r²SCAN+rVV10 with HSE06 band edges gives a substitutional K impurity at the Ba site in Al3Ba3As5 (R-3c, rhombohedral) (Wyckoff position 12c at (0, 0, 0.1), growth conditions giving the defect its lowest formation energy) an E_f(q = 0, EF = E_VBM) of 0.37 eV and an E_f(q = -1, EF = E_VBM) of 0.48 eV. r²SCAN with HSE06 band edges predicts that a substitutional Y impurity at the Sr site in NiSrF6 (R-3m, rhombohedral) (defect formation energy minimized over growth conditions) (remark: further charges may be stable) has an E_f(q = +1, EF = E_VBM) of -1.26 eV and an E_f(q = 0, EF = E_VBM) of 0.98 eV. r²SCAN+rVV10 with HSE06 band edges gives a Sn vacancy in SnCdCu2Te2S2 (Fmm2, orthorhombic) (defect formation energy minimized over growth conditions) an E_f(q = +2, EF = E_VBM) of 2.05 eV, an E_f(q = +1, EF = E_VBM) of 2.17 eV, an E_f(q = 0, EF = E_VBM) of 2.34 eV, an E_f(q = -1, EF = E_VBM) of 3.08 eV and an E_f(q = -3, EF = E_VBM) of 3.72 eV. r²SCAN with HSE06 band edges predicts that a substitutional Cl impurity at the O site in YScO3 (yttrium orthoscandate) (P6_3cm, hexagonal) (Wyckoff position 6c at (0.36, 0, 0.44), growth conditions giving the defect its lowest formation energy) (remark: further charges may be stable) has an E_f(q = +1, EF = E_VBM) of -2.60 eV. r²SCAN with HSE06 band edges gives a substitutional Al impurity at the Be site in CdBeSi2P4 (I-4, tetragonal) (defect formation energy minimized over growth conditions) an E_f(q = +1, EF = E_VBM) of -1.19 eV and an E_f(q = 0, EF = E_VBM) of 0.83 eV. r²SCAN with HSE06 band edges predicts that a substitutional Ni impurity at the Si site in 21R-carborundum (R3m, rhombohedral) (at (0, 0, 0.24) on Wyckoff site 3a, growth optimized to form this defect) has an E_f(q = +2, EF = E_VBM) of 2.97 eV, an E_f(q = +1, EF = E_VBM) of 3.26 eV, an E_f(q = 0, EF = E_VBM) of 4.05 eV, an E_f(q = -1, EF = E_VBM) of 5.52 eV, an E_f(q = -2, EF = E_VBM) of 8.16 eV and an E_f(q = -3, EF = E_VBM) of 11.64 eV. r²SCAN+rVV10 with HSE06 band edges gives Pb on Tl's site in TlDySe2 (R-3m) (in the growth that favours it most) (remark: further charges may be stable) an E_f(q = +1, EF = E_VBM) of -0.12 eV and an E_f(q = 0, EF = E_VBM) of 1.09 eV. r²SCAN with HSE06 band edges gives interstitial O in gamma-TeO2 (P212121) (in the growth that favours it most) an E_f(q = +4, EF = E_VBM) of -0.45 eV. r²SCAN with HSE06 band edges gives an Ag vacancy in BiAg3O3 (I4_1, tetragonal) (8b (0.03, 0.59, 0.12), μi set by the competing phases the host would decompose into) (remark: further charges may be stable) an E_f(q = +1, EF = E_VBM) of 1.48 eV, an E_f(q = 0, EF = E_VBM) of 0.96 eV and an E_f(q = -1, EF = E_VBM) of 1.21 eV. r²SCAN+rVV10 with HSE06 band edges gives a substitutional N impurity at the Se site in CdAg2GeTe2Se2 (C2, monoclinic) (defect formation energy minimized over growth conditions) an E_f(q = 0, EF = E_VBM) of 3.25 eV and an E_f(q = -1, EF = E_VBM) of 3.35 eV. r²SCAN with HSE06 band edges gives a native O interstitial in majindeite (Mo3Mg2O8) (defect formation energy minimized over growth conditions) (remark: further charges may be stable) an E_f(q = 0, EF = E_VBM) of 3.71 eV, an E_f(q = -1, EF = E_VBM) of 4.89 eV and an E_f(q = -2, EF = E_VBM) of 6.47 eV. r²SCAN with HSE06 band edges gives interstitial Li in Li2HfF6 (P-31m) (in the growth that favours it most) an E_f(q = +1, EF = E_VBM) of -6.64 eV and an E_f(q = 0, EF = E_VBM) of 2.37 eV. r²SCAN with HSE06 band edges gives interstitial O in BaSbO(BO3) (Pnma) (in the growth that favours it most) (remark: further charges may be stable) an E_f(q = 0, EF = E_VBM) of 1.44 eV and an E_f(q = -2, EF = E_VBM) of 6.55 eV. r²SCAN with HSE06 band edges gives antisite In on the Cu sublattice in InHg2CuS4 (Pmn2_1, orthorhombic) (defect formation energy minimized over growth conditions) (remark: further charges may be stable) an E_f(q = +2, EF = E_VBM) of -0.86 eV, an E_f(q = +1, EF = E_VBM) of -0.15 eV and an E_f(q = 0, EF = E_VBM) of 0.57 eV. r²SCAN with HSE06 band edges gives a substitutional F impurity at the S site in Al2CuAgS4 (I-42m, tetragonal) (defect formation energy minimized over growth conditions) an E_f(q = +1, EF = E_VBM) of 0.76 eV, an E_f(q = 0, EF = E_VBM) of 2.67 eV, an E_f(q = -1, EF = E_VBM) of 3.74 eV and an E_f(q = -2, EF = E_VBM) of 7.18 eV. r²SCAN+rVV10 with HSE06 band edges gives F on S's site in Ba2P2S6 (P21/c) (site 4e at 0.14 0.21 0.96, in the growth that favours it most) (remark: further charges may be stable) an E_f(q = +1, EF = E_VBM) of -0.63 eV and an E_f(q = -1, EF = E_VBM) of 3.59 eV.